anticotunnite Li2O by WC (remark: doubtful: it includes the strain energy of another functional's geometry) → energy relative to the Fm-3m structure 78.48 meV/atom
CsSnTe3 [P-1, No. 2] by rev-vdW-DF2 (remark: doubtful: it includes the strain energy of another functional's geometry) → formation energy -0.47 eV/atom
HgIn4Sb4Se [R3m, No. 160], in the HgIn4As4Se lattice by PET-OMat-S (machine-learned potential) (remark: without LO-TO splitting) → highest zone-center phonon frequency 239 cm-1
Lu4N2O3 [C2/m, No. 12] by DD-RSH-CAM → calculated band gap 3.91 eV
AgCuCdSiSe4 [I-4, No. 82], +3.6% uniaxial strain parallel to [110] by HLE16 → calculated band gap 1.26 eV
Au3CuAg2 [C2/m, No. 12], -1.5% uniaxial strain parallel to [010] by DFT (r2SCAN) (remark: without LO-TO splitting) → highest zone-center phonon frequency 167 cm-1
Ca2AuGa [Fm-3m] by SCAN → density of states within about 0.2 eV of the Fermi level 0.479 states/eV per atom, mean Fermi velocity 8.964 10⁵ m/s
W2Mo [P4/mmm, No. 123] by DFT (r2SCAN) → resistivity from phonons at 300 K (in the basal plane) 5.929 μΩ cm, resistivity from phonons at 300 K (along c) 5.942 μΩ cm, electron-phonon coupling constant λ 0.305, electrons' mean free path at 300 K 15.18 nm